Calculated properties

O2 on Os(0001) precovered with 3/4 ML O under -2.2% strain by the mean of r2SCAN and BEEF-vdW → O2 dissociation energy barrier ΔE‡ 0.91 eV, energy of dissociative adsorption of O2 -1.88 eV, surface work function (WF) before interaction with the incident O2 6.22 eV